At the ωB97M-V//ωB97X-D3(BJ) level, gaseous SnF4(py) (name: tetrafluoro(pyridine)tin) shows a cation total energy change from the neutral's equilibrium geometry to its own (a weakly bound complex of fragments) of -0.65 eV and an anion energy change on optimisation from the neutral molecule's geometry of -0.62 eV.

According to ωB97M-V//ωB97X-D3(BJ), gaseous Ir(OAc)2 (name: bis(acetato)iridium) has a ΔE_relax (cation, neutral geometry → cation geometry) of -0.18 eV and an anion energy change on optimisation from the neutral molecule's geometry of -0.14 eV.

At the ωB97M-V//ωB97X-D3(BJ) level, gaseous Ir(C5Me5)(cod) (name: (1,5-cyclooctadiene)(pentamethylcyclopentadienyl)iridium) shows a ΔE_relax (cation, neutral geometry → cation geometry) of -0.49 eV.

At the ωB97M-V//ωB97X-D3(BJ) level, gaseous CuH (name: copper monohydride) shows a ΔE_relax (cation, neutral geometry → cation geometry) of 0.01 eV and an anion energy change on optimisation from the neutral molecule's geometry of -0.01 eV.

At the ωB97M-V//ωB97X-D3(BJ) level, gaseous Ga(AsH3) (name: (arsine)gallium) shows a ΔE_relax (cation, neutral geometry → cation geometry) of -0.12 eV and an anion energy change on optimisation from the neutral molecule's geometry of -0.09 eV.

At the ωB97M-V//ωB97X-D3(BJ) level, gaseous ZrClBr3 (name: tribromochlorozirconium) shows a ΔE_relax (cation, neutral geometry → cation geometry) of -0.58 eV and an anion energy change on optimisation from the neutral molecule's geometry of -0.48 eV.

According to ωB97M-V//ωB97X-D3(BJ), gaseous SiMe(OH) (name: hydroxo(methyl)silicon) has a ΔE_relax (cation, neutral geometry → cation geometry) of -0.37 eV.

According to ωB97M-V//ωB97X-D3(BJ), gaseous AlCl(NH2)2 (name: diamidochloroaluminium) has a ΔE_relax (cation, neutral geometry → cation geometry) of -0.29 eV.

According to ωB97M-V//ωB97X-D3(BJ), gaseous SiI(OMe)2 (name: iododimethoxosilicon) has a ΔE_relax (cation, neutral geometry → cation geometry) of -1.35 eV and an anion energy change on optimisation from the neutral molecule's geometry of -1.14 eV.

According to ωB97M-V//ωB97X-D3(BJ), gaseous Zn(O2CH) (name: (formato)zinc) has a ΔE_relax (cation, neutral geometry → cation geometry) of -0.24 eV and an anion relaxation energy, E(rearranged minimum) − E(neutral geometry) of -0.45 eV.

According to ωB97M-V//ωB97X-D3(BJ), gaseous GaBr3(C2H4) (name: tribromo(ethylene)gallium) has a ΔE_relax (cation, neutral geometry → cation geometry) of -0.84 eV.

According to ωB97M-V//ωB97X-D3(BJ), gaseous BF3(SMe2) (name: (dimethyl sulfide)trifluoroboron) has a cation total energy change from the neutral's equilibrium geometry to its own (a weakly bound complex of fragments) of -1.57 eV.